First-principles data

Crystal  Case  Theory  Electron affinity [eV]
magnesium chloride (MgCl2)  2D sheet, -0.5% biaxial strain in its plane  HSE12s  1.7
lanthanum iodide (LaI3)  2D sheet  PBEsol+SOC  3.8
Sb2SeS2  sheet, -1.5% biaxial strain in its plane  r2SCAN  4.1
PbI2  sheet, -1% biaxial strain in its plane  r2SCAN  3.7